DFT results

self-supporting (112)-cut sheet of tetragonal anatase (I41/amd) TiO2 made up of 6 layers of cations, biaxially strained by +2%, no adsorbates / r2SCAN+rVV10 (remark: not checked against measurements) / surface energy per unit area (mean of both faces, relative to the equally strained crystal): 1.1 J/m² / magnitude of the vacuum potential step across the slab: 0.00 eV
isolated slab with 6 metal-atom layers built from bulk P42/nmc Hf0.5Zr0.5O2 in the (001) orientation, bare slab with cations ordered in alternating Hf and Zr planes, Miller indices for a 3.6 × 3.6 × 5.2 Å cell / one-shot HSE06 on r2SCAN+rVV10 orbitals and geometries (remark: not checked against measurements) / surface energy per unit area (mean of both faces): 1.3 J/m² / ΔE vs. bulk monoclinic (P21/c): 471.6 meV per cation / energy of the parent bulk crystal relative to the bulk monoclinic (P21/c) phase: 125.5 meV per cation
unsupported (110) nanosheet comprising 8 cationic layers of orthorhombic Pca21-HfO2, c-axis polarization, NH-for-O substitution on both sides of the slab (3 per side, cell area 36 Å²) / r2SCAN+rVV10 (remark: not checked against measurements) / surface energy per unit area (mean of both faces, relative to the crystal and free NH3 and H2O at 0 K): 3.5 J/m² / ΔE vs. bulk m-phase (P21/c) and free NH3 and H2O at 0 K: 1043.5 meV per cation / energy of the parent bulk crystal relative to the bulk monoclinic (P21/c) phase: 44.8 meV per cation / ΔE per O → NH substitution vs. the bare slab (NH3 in, H2O out, negative if favorable): 1.089 eV
Cu [Fm-3m], (223)-oriented surface, miscut from (111), without reconstruction / r2SCAN+rVV10 on rescaled PBEsol geometries (remark: not checked against measurements) / surface energy per unit area: 2.0 J/m² [expt.: Cu (Fm-3m): mean surface energy 1.65 J/m²]
TiSi2 [Fddd], (111) surface, outer planes as cut: Ti/Ti/Si/Si at depths of 0.0/0.9/1.3/2.2 Å, axes: 4.8 × 8.3 × 8.5 Å / RPBE//rev-vdW-DF2 (remark: not checked against measurements) / surface energy per unit area (at mid-range chemical potentials): 3.0 J/m²
freestanding (001)-oriented monoclinic ZrO2 (P21/c) thin film with a thickness of 6 cation layers, H2O uptake: 4 per 27 Å² per face / r2SCAN+rVV10 (remark: this method missed its lab check) / surface energy per unit area (mean of both faces, relative to the crystal and free H2O at 0 K): -1.0 J/m² / ΔE per adsorbed H2O with respect to the clean film (negative when adsorption is favored): -1.200 eV
CoSi [P213], (210)-oriented surface, outer planes as cut: Co/Si/Si/Co at depths of 0.0/0.1/0.2/0.3 Å / rev-vdW-DF2 (remark: not checked against measurements) / surface energy per unit area: 3.0 J/m²
Ni2Si [Pnma], (101) surface, outer planes as cut: Ni/Si/Si/Ni at depths of 0.0/0.3/1.1/1.3 Å, axes: 5.0 × 3.7 × 7.0 Å / optB88-vdW//rev-vdW-DF2 (remark: not checked against measurements) / surface energy per unit area (at mid-range chemical potentials): 2.1 J/m²